DFT results

[HSE] B2Te3O12 (R-3m): volume = 15.9 Å³/atom
[r²SCAN+rVV10] RaBa(O2)2 (P4/nmm): net moment = 0.00 μB/atom
[r²SCAN] Nb2SnB2 (Pmmn): energy of formation = -0.54 eV/atom
[r²SCAN] (1-10)-oriented Cu2InAlSe3S surface (P1): surface energy = 0.46 J/m2
[r²SCAN] Sc5Si2Sb2 (Cmce): density = 4.50 g/cm³, energy above competing phases = -27 meV/atom, cohesive energy = 4.81 eV/atom, states at Fermi level = 0.72 per eV per atom
[r²SCAN] (010)-oriented Hf8Cu5Pb2 surface (Cmmm): adsorption energy of whole H2O in r2SCAN = -0.06 eV
[r²SCAN+rVV10] CaAg2Te2 (P-3m1): energy of formation = -0.79 eV/atom
[r²SCAN] Lu2ScSiC (Cmcm): largest atomic moment = 0.08 μB, magnetisation = 0.00 T, size of the spin polarisation at Fermi level = 0.00 %